r2SCAN meta-GGA run on hexagonal Ti₄GaC₂Bi (P6̄m2, no. 187) finished: shear modulus μ = 87.2 GPa, elastic modulus = 215 GPa, Poisson's ratio = 0.23, crystal density = 6.96 g cm⁻³, inverse volume compressibility = 134 GPa, universal elastic anisotropy (AU) = 0.05
r2SCAN meta-GGA run on tetragonal ZnCu₃Ba₂Ge₄ (P4̄m2, no. 115) finished: abs. cross section per particle volume (small sphere in water, 400–700 nm) = 20 μm²/μm³, abs. cross section per particle volume (small sphere in water, 700–1350 nm) = 8.1 μm²/μm³
r2SCAN meta-GGA run on orthorhombic CuV₉ (Cmmm, no. 65) finished: vanadium 3d occupation number per atom = 4.0, DOS-weighted average of E − EF over occupied V 3d states = -1.38 eV, copper 3d occupation number per atom = 9.7, DOS-weighted average of E − EF over occupied Cu 3d states = -3.42 eV
HSE06 hybrid DFT run on orthorhombic C₆H₄F₃N (P2₁2₁2₁, no. 19) finished: computed bandgap = 4.68 eV
r2SCAN meta-GGA run on Mo₅SiB₂ (T2) finished: worst-axis ρ0λ = 11.4 ×10⁻¹⁶ Ω m²
r²SCAN+rVV10 run on tetragonal InY₅Te₄ (I4/m, no. 87) finished: ⟨ε2^inter⟩ (800–2500 nm) = 11
r2SCAN meta-GGA run on CaLa2Mg5 (I4/mmm) finished: lanthanum 5d occupation number per atom = 2.9, DOS-weighted average of E − EF over occupied La 5d states = -1.05 eV, lanthanum 4f occupation number per atom = 0.1, DOS-weighted average of E − EF over occupied La 4f states = -0.58 eV
r2SCAN meta-GGA run on tetragonal GaZn₂Ni₅ (I4/mmm, no. 139) finished: V/N = 11.3 Å³ per atom